Calculated properties

* Li₆AmO₆ (R3̄m): r²SCAN average Bader charge of Li 0.89 e, average Bader charge of Am 2.51 e, average Bader charge of O -1.31 e